Calculated properties

vdW-DF-cx gives AlIn2GaO6 (R3) a harmonic mean of the directional hole effective masses of 1.597 m0.

GLLB-SC gives YSc2In2N5 (Immm) a harmonic mean of the directional hole effective masses of 0.538 m0.

PBE gives NaMgF3 (Pm-3m) (remark: doubtful) a harmonic mean of the directional hole effective masses of 2.707 m0.

SCAN gives BaFe2TiO6 (R3) (+2% uniaxial strain along [0001]) a harmonic mean of the directional hole effective masses of 1.676 m0 and a maximum local spin moment of 3.960 Bohr magnetons.

PBE gives CsKAgGaCl6 (P4_2/mmc) (remark: doubtful: the gap is so narrow that the bands may be inverted) a harmonic mean of the directional hole effective masses of 0.663 m0.

PBE predicts that a sheet of SnO2 has a harmonic mean of the directional hole effective masses of 3.663 m0.

PBE gives KLaTi2O6 (P4/mmm) (remark: doubtful) a harmonic mean of the directional hole effective masses of 1.455 m0.

LDA gives AuLi5Cl6 (R3) (remark: doubtful) a harmonic mean of the directional hole effective masses of 3.485 m0.